First-principles data

With DFT-r2SCAN, we obtain for CmPdCuSi2 in I-4m2 an electrons per atom (filled shells, Cm 6d) of 2.4, a band centre from the Fermi level (filled shells, Cm 6d) of -3.05 eV, an electrons per atom (filled shells, Cm 5f) of 7.1, a band centre from the Fermi level (filled shells, Cm 5f) of -3.33 eV, an electrons per atom (filled shells, Pd 4d) of 9.2 and a band centre from the Fermi level (filled shells, Pd 4d) of -3.97 eV.